DFT results

a collision-limit estimate on r2SCAN-D4//PBE0-D3(BJ) run on gas-phase reaction AlCl2(NMe2) → AlCl(NMe2) + Cl (remark: not checked against measurements) finished: log10 of an upper bound on the high-pressure rate constant in s⁻¹ (200 °C) = -36.4, log10 of an upper bound on the high-pressure rate constant in s⁻¹ (300 °C) = -27.0, log10 of an upper bound on the high-pressure rate constant in s⁻¹ (400 °C) = -20.5
ωB97X-D3(BJ) run on the transition state of the gas-phase reaction HfCpCl3 + Si(OCH3)(OSiH3)3 → Hf(CH3O)CpCl2 + SiCl(OSiH3)3, singlet path; second reactant: a molecular model of a methoxy group; surface modeled: silica (remark: another of the model's groups binds in the highest saddle, which may lie too low) finished: Si-Cl distance (forming bond) = 2.36 Å, Si-Cl Mayer bond order (forming bond) = 0.64
transition-state theory on PBE0-D3(BJ) run on gas-phase reaction InH2(OEt) → InH2(OH) + C2H4 (remark: not checked against measurements) finished: log10 of the high-pressure rate constant in s⁻¹ (200 °C) = -13.9, log10 of the high-pressure rate constant in s⁻¹ (300 °C) = -9.1, log10 of the high-pressure rate constant in s⁻¹ (400 °C) = -5.7
DD-r2SCAN run on HfSiO4 in I41/amd, P on Si's site next to a vacancy of O, in its lowest form at each charge (remark: not checked against measurements) finished: relaxation volume (charge -3, Fermi level at the valence band top) = 8.8 Å³, relaxation volume (charge -3, Fermi level at the conduction band bottom) = -2.9 Å³, slope of the formation energy with tensile biaxial strain in the (001) plane (charge -3, Fermi level at the valence band top) = -207 meV/%, slope of the formation energy with tensile strain under uniaxial stress along [100] (charge -3, Fermi level at the valence band top, minimum over orientations) = -130 meV/%, slope of the formation energy with tensile strain under uniaxial stress along [100] (charge -3, Fermi level at the valence band top, maximum over orientations) = -66 meV/%
r2SCAN+rVV10 run on (100) surface of non-polar orthorhombic (Pbcn) HfO2, with water at a chemical potential of -1.0 eV from a free molecule's energy at 0 K, lowest termination found (remark: not checked against measurements) finished: water coverage = 6.7 H2O per nm²
transition-state theory with Eckart tunneling on PBE0-D3(BJ)//ωB97X-D3(BJ) run on the gas-phase protolysis RuCp2 + N2H4 → Ru(NH2NH)Cp + CpH (remark: the same calculation in ωB97M-V missed its lab check on rates; part of the path wasn't followed, so the barrier may be higher) finished: log10 of the rate constant in cm³ molecule⁻¹ s⁻¹ (100 °C, high-pressure limit) = -39.6, log10 of the rate constant in cm³ molecule⁻¹ s⁻¹ (200 °C, high-pressure limit) = -33.8, log10 of the rate constant in cm³ molecule⁻¹ s⁻¹ (300 °C, high-pressure limit) = -30.3, log10 of the rate constant in cm³ molecule⁻¹ s⁻¹ (400 °C, high-pressure limit) = -27.8
DD-r2SCAN run on sinoite (disilicon dinitride oxide), (V_{N}–F_{O}) defect complex, most stable configuration of each charge state (remark: not checked against measurements) finished: transition level above valence band (-1/-2) = 6.02 eV, pressure coefficient of the transition level's height above the valence band (-1/-2) = 27 meV/GPa, pressure coefficient of the transition level's depth below the conduction band (-1/-2) = 36 meV/GPa
r2SCAN on r2SCAN+rVV10 geometries run on Ru(0001) (clean surface), surface Ru atom (bonded to 9 Ru, and to O of the adsorbate; 0.1 Å above the adsorbate-free surface's top heavy atom; one of 5 alike) beside reacted O3 (split into 3 × O (on Ru)), adsorption density 0.99 nm⁻² (remark: other products may be lower) finished: Bader charge of Ru (ground state) = 0.23 e, Bader charge of Ru (with the core hole, counting its charge) = -0.07 e, range of the initial-state Ru 3d5/2 shifts over the like atoms (highest less lowest) = 0.14 eV
HSE06 (relaxed in HSE06) run on N_O defect in amorphous InGaZnO4 with a low mass density of 5.53 g cm⁻³, nearest neighbors of the original O atom: Zn (2.07 Å), In (2.09 Å), In (2.15 Å), Zn (2.17 Å) (remark: a learned potential made the glass; not checked against measurements, and a related check on crystals missed; one site in one model) finished: reaction energy of filling the O vacancy (negative if favourable) (from ½N2, charge 0 when empty and -1 when filled, Fermi level at the conduction band minimum) = 0.78 eV, reaction energy of filling the O vacancy (negative if favourable) (from ½N2, charge +2 when empty and -1 when filled, Fermi level at the conduction band minimum) = 0.42 eV
HSE06 on r2SCAN geometries run on amorphous Ga-Zn oxide (Ga:Zn = 1:1), Ga atom (neighbours O at 1.79, 1.85 and 1.87 Å; nearest metal Ga at 2.60 Å; 1.61 Å from the defect) with the most spin in its sphere at an O vacancy (charge +1; the missing O was bonded to 3 Ga; nearest metals Ga at 1.6 Å, Ga at 1.9 Å, Ga at 2.7 Å, Zn at 3.2 Å and Zn at 3.2 Å) (remark: not checked against measurements; a learned potential made the glass; this method's Ga and In couplings were 30 to 70% too small in two measured radicals; the isotropic part lacks core polarization; this form is never the stable one in HSE06) finished: isotropic ⁶⁹Ga hyperfine coupling = 997 MHz, principal ⁶⁹Ga hyperfine value (smallest in size) = 925 MHz, principal ⁶⁹Ga hyperfine value (middle in size) = 929 MHz, principal ⁶⁹Ga hyperfine value (largest in size) = 1137 MHz
RPBE//rev-vdW-DF2 run on MoO2(C2H4)I(ads) → MoO2I(ads) + C2H4(ads) on Mo(110) finished: activation barrier from the adsorbed reactant = 0.59 eV
r2SCAN+rVV10 run on a-Si3N4 with 4.3 NH2/nm² and 4.3 NH/nm², etch step (*N)3Si(NH2) + HF(g) + H2O(g) → (*N)2SiF(NH2) + *NH + H2O(g) (HF breaking the Si-N back bond, with H2O as the proton's relay), reaction site: Si, initial bonds to N: 1.72, 1.75, 1.77 and 1.77 Å, bond broken: 1.77 Å, cell area: 1.16 nm² (remark: its edge-sharing tetrahedra may be unusually reactive; one patch of a glass that a learned potential made; one site of one small amorphous model; the surface is metastable, as it has a lower form) finished: length of the new Si-F bond in the product = 1.60 Å, length of the new N-H bond in the product = 1.02 Å
r2SCAN+rVV10 run on (100) 180° DW in polar Pca21-phase Hf0.75Zr0.25O2, with the tetragonal pattern kept and the polar layers in register, cations ordered with one Zr in each 12-atom cell (remark: not checked against measurements) finished: computed band gap (of a single domain, on the supercell's k-mesh) = 4.70 eV, computed band gap (with the walls, on the supercell's k-mesh) = 4.45 eV, valence band edge relative to a single domain's = 0.11 eV, conduction band edge relative to a single domain's = -0.13 eV
rev-vdW-DF2 run on reaction Ni(CH2CHCH2)(Cp)* + H* → Ni(CH2CHCH2)* + CpH* on Al/Ni-terminated NiAl(110) (remark: this method missed its lab check; the path may rise further; only an estimate, as no saddle converged) finished: activation barrier from the separately adsorbed reactants = 1.83 eV
HSE06-D3//r2SCAN+rVV10 run on trisilylamine adsorbed on hydroxylated rutile SnO2(110), with 4.7 terminal OH and 4.7 bridging OH per nm², adsorbed without dissociation, 0.78/nm² (remark: not checked against measurements; depends on the slab's thickness; at best metastable, as a reacted form is lower in r2SCAN+rVV10) finished: adsorption energy (negative if bound) = -0.65 eV
a collision-limit estimate on PBE0-D3(BJ) run on gas-phase reaction NbF4(NMe2) → NbF4 + NMe2 (remark: not checked against measurements) finished: log10 of an upper bound on the high-pressure rate constant in s⁻¹ (200 °C) = -12.5, log10 of an upper bound on the high-pressure rate constant in s⁻¹ (300 °C) = -6.9, log10 of an upper bound on the high-pressure rate constant in s⁻¹ (400 °C) = -3.0
PBE0-D3(BJ) run on gaseous RhCl3, 10 Pa in 100 Pa N2 (remark: not checked against measurements; a ground state's spin is unsure) finished: log10 of the equilibrium fraction of formula units that are monomers (100 °C) = -5.7, log10 of the equilibrium fraction of formula units that are monomers (200 °C) = -3.1, log10 of the equilibrium fraction of formula units that are monomers (300 °C) = -1.4, log10 of the equilibrium fraction of formula units that are monomers (400 °C) = -0.3
rev-vdW-DF2 run on adsorbed layer of CH3O on Al-terminated Al3Ti(110), slab area 1.4 × 10⁻¹⁴ cm² per cell (remark: not checked against measurements; the surface itself rearranges; at best metastable in rev-vdW-DF2; may be far too high, as forms that rebuild the surface were set aside) finished: mean formation energy per adsorbate (13.6 per nm², against CH4(g), H2O(g) and H2(g)) = 0.41 eV
r²SCAN run on B20 PtAl, r²SCAN geometry finished: mean Fermi velocity = 6.30 ×10⁵ m/s
transition-state theory on r2SCAN-D4//PBE0-D3(BJ) run on gas-phase reaction Bi(OEt)3 + H2O → Bi(OH)(OEt)2 + EtOH (remark: not checked against measurements; the saddle lies below the separated products; the barrier from the reactants' complex may be much higher) finished: log10 of the rate per molecule in s⁻¹ under 100 Pa of the co-reactant (200 °C) = 1.4, log10 of the rate per molecule in s⁻¹ under 100 Pa of the co-reactant (300 °C) = 1.5, log10 of the rate per molecule in s⁻¹ under 100 Pa of the co-reactant (400 °C) = 1.5
harmonic transition-state theory on RPBE//rev-vdW-DF2 run on reaction SiH3SiHSiH3* → SiH3SiH* + SiH3* on Mo/Si-terminated tetragonal MoSi2(110) finished: log10 of the backward rate constant in s⁻¹ (300 °C, per site at unit coverages) = 8.9
r2SCAN+rVV10 on r2SCAN geometries run on Cu (copper) in Fm-3m, cubic, cleavage fracture along a (110) sheet of H_i defects, 2.77 H atoms/nm² (1 per 4 primitive surface cells), charge-neutral supercell, cleaved between atomic layers 1.26 Å apart (remark: not checked against measurements) finished: change in the rigid work of separation per H atom (from the pure crystal's) = -0.51 eV, peak traction (in rigid separation, estimated at r2SCAN's peak opening) = 23.3 GPa, relative change in the peak traction (from the pure crystal's, estimated at r2SCAN's peak opening) = -4.7 %
RPBE//rev-vdW-DF2 run on O-transfer step from adsorbed IrO(CH2CHCH2) to the Ir(211) surface, IrO(CH2CHCH2)* → Ir(CH2CHCH2)* + O* (remark: the barrier may be too low, as DFT didn't follow the whole path) finished: activation barrier from the adsorbed reactant = 0.27 eV
GGA-PBEsol run on a 4-atom Pt cluster on graphene, unreacted with the surface (remark: the same calculation in r2SCAN+rVV10 missed its lab check; the flat form may be barely stable, or a saddle) finished: energy of the heaped or upright form less the flat-lying form = -1.62 eV